Simulation summary

HgBe4Te5 (I-4m2) by r2SCAN meta-GGA → energy of formation -0.38 eV/atom
KIr4Al3Ge (P4/nmm) by r2SCAN+rVV10 → volume 16.8 Å³/atom
calcium ferrite-type MgAl2O4 (Pnma) by HSE06 hybrid DFT → theoretical band gap 7.19 eV
ordered Hg0.25Cd0.75Te (I-42m) by HSE06 with spin-orbit coupling → theoretical band gap 0.85 eV; vs experimental value: Hg0.25Cd0.75Te (alloy, F-43m): optical gap 1.03 eV (film, electrodeposited, annealed at 300 C, optical absorption)
GdAlO3 (Pnma) by HSE06 hybrid DFT → theoretical least direct gap 5.27 eV; vs experimental value: GdAlO3 (orthorhombic, Pnma): band gap 6.7 eV (film, IPE and XPS)
K4PtSn5Ge4 (I4mm) by r2SCAN+rVV10 → volume 33.9 Å³/atom
NbVO2F6 (Cm) by r2SCAN+rVV10 → net moment 0.00 μB/atom
Fe2Pd2Pt (I4/mmm) by r2SCAN meta-GGA → largest atomic moment 3.31 μB, magnetisation 1.22 T, size of the spin polarisation at Fermi level 56 %, lead of parallel spins over the best other order 18 meV per magnetic atom
Cu5In2Al3O10 (C2/m) by r2SCAN meta-GGA → energy of formation -1.86 eV/atom
Ba4NbBi4 (P4_2/nmc) by r2SCAN+rVV10 → largest atomic moment 0.56 μB, magnetisation 0.03 T, lead of parallel spins over the best other order 42 meV per magnetic atom
Ti15S28 (P312) by r2SCAN+rVV10 → barrier to sliding 0.18 meV/Å², barrier to sliding, at the harder gap if there are two 0.18 meV/Å²
Cs2CaLa2Ti4O13 (Cmc21) by r2SCAN meta-GGA → shear modulus 46 GPa, Young's modulus 112 GPa